compound  case  functional  integral adsorption energy per adsorbate at 8.8 nm⁻² (negative if bound) [eV]  integral adsorption energy per adsorbate at 9.8 nm⁻² (negative if bound) [eV]  integral adsorption energy per adsorbate at 11.8 nm⁻² (negative if bound) [eV]
CH3 adsorbed on Ru(0001)  1.02 nm² surface supercell  rev-vdW-DF2  -2.11  -1.96  -1.63